At the r2SCAN level, Mg8Rh2Cu [#12] shows a Mg–Rh nearest-neighbor distance of 2.66 Å and a Mg–Cu nearest-neighbor distance of 2.73 Å.
At the r²SCAN+rVV10 level, Rb2Na3InI6 [C2/m] shows a Na–I nearest-neighbor distance of 3.22 Å, an In–I nearest-neighbor distance of 3.51 Å and a Rb–I nearest-neighbor distance of 3.55 Å.